* Ga₃Zr₃Hf₂ (P6₃/mcm): DFT (PBEsol) density 8.94 g/cm³, states at Fermi level 1.03 per eV per atom
* InZnKAs₂ (Pnma), wavelength: 940, thickness: 600, diameter: 5, bias: 1.2, gap: HSE06, bands: hse06: AMSET (on HSE06's bands) mobility of electrons in the photodiode 1132.1 cm²/(V s), mobility of holes in the photodiode 110.8 cm²/(V s)